Task: estimate the r2SCAN meta-GGA result for C_O + H near the interface of amorphous Al₂O₃ on amorphous InGaZnO₄ (0.1 Å into the amorphous InGaZnO4 from interface 2) (remark: one site in one model; one charge is only metastable; the glass itself may hold the carrier; the passivant doesn't stay bonded at the defect; includes a wider rearrangement of the stack; an unsure charge correction; the same calculation in HSE06 missed its lab check).
Answer: transition level above valence band of amorphous InGaZnO4 (+7/+5) 1.75 eV